{"compound": "Bi2Ir2O7", "space_group": "Fd-3m", "method": "r2SCAN meta-GGA", "shear modulus [GPa]": 90, "Young's modulus [GPa]": 235}